1. C-site B near the boundary between SiO₂ and polar-face 4H-SiC, 1.3 Å into the 4H-SiC from interface 1, the Si face, (0001), of 4H-SiC against SiO2, at a site bonded to 4 Si: HSE (remark: one site in one model; this method missed its lab check) thermodynamic charge-state transition energy (0/-1) measured from the valence band top of 4H-SiC 0.67 eV, 0/-1 ionization level below the CBM of 4H-SiC 2.47 eV, 0/-1 trap level above the valence band edge of amorphous SiO₂ 2.83 eV, E_CBM(a-SiO₂) − ε(0/-1) 4.64 eV